According to GGA-PBE, a two-dimensional crystal of C has a lowest q = 0 optical phonon frequency ν_opt (minus sign if imaginary) of 866.0 cm^-1.

At the HSE06@PBE level, monoclinic BiNaO2 (C2/c) (uniaxial strain ε = -0.75% along [001]) shows a calculated VBM–CBM gap of 2.00 eV.